DFT results

Q: What does optB88-vdW on rev-vdW-DF2 geometries give for an ordered monolayer of the amine C12H27N (R-NH2 → RNH2*, R = dodecyl) on bare (-111)-oriented monoclinic HfO<sub>2</sub> surface (molecules packed at 2.29 per nm², 1 to a cell) (remark: not checked against measurements)?
A: The per-molecule reaction energy ΔE<sub>r</sub> (from the uncoated surface and gaseous reactant, ΔE<sub>r</sub> < 0 favorable) is -2.79 eV.

Task: estimate the LAK with a full core hole on r2SCAN geometries result for an O atom (neighbours Ga at 1.95 Å (which has 4 O), Zn at 2.04 Å (4 O), Zn at 2.07 Å (5 O), In at 2.10 Å (5 O)) in amorphous InGaZnO4 (defect-free, quenched sample 1, 1 eV broadening, energy scale calibrated to ZnO's measured peak) (remark: not checked against measurements; a learned potential made the glass).
Answer: σ<sub>peak</sub> (O K-edge absorption, 1st of 3 peaks) 0.94 Mb, peak absorption cross section at the oxygen K edge (2nd peak out of 3) 0.84 Mb and O K-edge XANES peak cross-section (peak 3 of 3) 0.87 Mb

Task: estimate the harmonic transition-state theory on optB88-vdW//rev-vdW-DF2 result for IrF<sub>6</sub>* + B* -> IrF<sub>5</sub>* + BF* on Ir (111) (remark: the same calculation in rev-vdW-DF2 missed its lab check on barriers; the saddle is only one stage's, and another may be higher; DFT didn't follow the whole path).
Answer: common logarithm of the rate constant of the forward reaction in s⁻¹ per site, at 200 °C and unit coverages 8.2, common logarithm of the rate constant of the forward reaction in s⁻¹ per site, at 300 °C and unit coverages 8.9, common logarithm of the rate constant of the forward reaction in s⁻¹ per site, at 400 °C and unit coverages 9.4 and log10 of the reverse rate constant in s⁻¹ at 300 °C, per site at unit coverages -16.1

Q: What does r²SCAN give for interstitial H in diamond cubic Si (Fd-3m) (charge -1, C3v symmetry) (remark: may depend on the cell's size and k-points)?
A: The H-Si bond distance at the defect site is 1.685 Å and the total magnetic moment (spin contribution) is 0 μ_B.

Q: What does B3LYP-D4/C-PCM give for the first transition state in the aqueous cleavage of the Si-O bond of SiH2(SiH3)-OH (a cluster model of silicon) by HF (3 further explicit waters, etchant at 1 mol/L, associative path; at this point: Si-F forms and 2 H transfers)?
A: The interatomic distance r(Si-O) for the bond to the departing group is 1.780 Å, the imaginary-mode frequency ν<sub>i</sub> (magnitude) is 564 cm⁻¹, the forming Si–F bond distance is 1.968 Å and the angle θ between the incipient bond and the bond to the leaving group (LG) is 172 deg.

Q: What does rev-vdW-DF2 with HSE06 band edges give for B on Zr's site in ZrO2 (P42/nmc) (with the pure elements as reservoirs) (remark: not checked against measurements)?
A: The E<sub>form</sub> (E<sub>F</sub> at midgap) is 5.66 eV and the lowest-formation-energy charge state at midgap is -1 e.

Task: estimate the r2SCAN + Boltzmann transport with a constant relaxation time result for α-MoSi2 (I4/mmm) (r2SCAN structure) (remark: this method missed its lab check on Hall coefficients for a constant mean free path).
Answer: ordinary R<sub>H</sub> (B ∥ a, B → 0, 295 K) -7.88 ×10⁻¹⁰ m³/C, 295 K low-field ordinary Hall coefficient (B along c, electrons negative, holes positive) 54.7 ×10⁻¹⁰ m³/C and directional mean of the ordinary Hall coefficient for ω<sub>cτ</sub> ≪ 1 at 295 K (R<sub>H</sub> < 0 for electrons) 13.0 ×10⁻¹⁰ m³/C

Q: What does optB86b-vdW on r2SCAN geometries give for the point defect Ti<sub>W</sub> in W<sub>2</sub>C (P-31m, trigonal) (chemical potentials bounded by the elemental phases or spontaneous vacancy formation, competing compounds not considered) (remark: not checked against measurements)?
A: The solution energy of Ti under W-rich conditions, relative to bulk Ti is -1.89 eV and the solution energy of Ti under C-rich conditions, relative to bulk Ti is -1.97 eV.

Q: What does r2SCAN+rVV10 give for a C atom (in C8H10O2Ru; bonded to 2 H, C and Ru; one of 2 alike) of the adsorbed product of the step Ru(dmbd)(CO)3 → Ru(dmbd)(CO)2* + CO* (dmbd = 2,3-dimethylbutadiene) on clean (110) surface of tungsten (coverage = 0.88/nm2) (remark: the product may have lower forms)?
A: The carbon–hydrogen bond length is 1.08 Å, the C–C bond length is 1.42 Å, the carbon–ruthenium bond length is 2.23 Å and the z − z(top heavy atom of the adsorbate-free surface) is 4.0 Å.

Task: estimate the ωB97M-V//ωB97X-D3(BJ) result for the gas-phase dissociation YCl3(SMe2)⁺ → YCl2(SMe2) + Cl⁺ (remark: not checked against measurements).
Answer: dissociation energy at 0 K 9.43 eV

Q: What does PBEsol ΔSCF on r2SCAN geometries give for the C<sub>O</sub>-C<sub>Al</sub> associate in sapphire (Al<sub>2</sub>O<sub>3</sub>) (charge -1, atom: C with 1 C at 1.32 Å and 2 O at 1.43 to 1.46 Å, part of the defect) (remark: such values missed their lab check; less sure, as charge may have moved towards the hole)?
A: The C 1s core-level binding energy shift relative to substitutional C on the Al site in charge state +1 is -4.61 eV.

Task: estimate the RPBE//rev-vdW-DF2 result for Co(CO)(NO)* → Co(NO)* + CO* on Si-terminated CoSi<sub>2</sub>(111) (remark: this method puts whole depositions too far uphill).
Answer: energy change of the surface reaction, each species adsorbed on its own -1.08 eV

Q: What does a collision-limit estimate on ωB97M-V//PBE0-D3(BJ) give for the gas-phase reaction Zr(MeCp)Br3 → Zr(MeCp)Br2 + Br (remark: not checked against measurements)?
A: The upper limit of log10 k∞ (k∞ in s⁻¹) at 200 °C is -24.5, the upper limit of log10 k∞ (k∞ in s⁻¹) at 300 °C is -17.2 and the upper limit of log10 k∞ (k∞ in s⁻¹) at 400 °C is -12.1.

Task: estimate the optB88-vdW//r2SCAN+rVV10 result for the reaction PH2(tBu) → C4H10P* + H* (by P-H scission, with the H going to the surface's O, opening one of the surface's Si-O bonds; PH2(tBu) = (tert-butyl)phosphine) on dried a-SiO<sub>2</sub> substrate with strained Si exposed at the surface and free OH at 1.4 groups/nm² (1.45 nm² supercell) (remark: not checked against measurements; one patch of a glass that a learned potential made; the slab has a lower form).
Answer: reaction energy before product desorption, relative to the separated reactants -1.46 eV

Task: estimate the r2SCAN-D4//ωB97X-D3(BJ) result for gaseous NiOI⁻ (triplet, anion of: iodooxonickel) (remark: the singlet is spin-contaminated, so the true gap is probably about twice this).
Answer: electronic energy of the singlet state with respect to the triplet state 0.45 eV

Q: What does r2SCAN+rVV10 give for SiH2I2 adsorbed on Ru(0001), with a full layer of H in fcc hollows (coverage 0.99 per nm², intact)?
A: The energy cost of deforming the surface to its adsorbed geometry is 0.00 eV, the E<sub>def</sub>(adsorbate) is 0.00 eV, the interaction energy between the distorted adsorbate and distorted surface is -0.52 eV, the non-local van der Waals contribution to the adsorption energy is -0.41 eV, the change in zero-point vibrational energy on adsorption is 0.00 eV and the highest adsorbate harmonic frequency is 2254 cm⁻¹.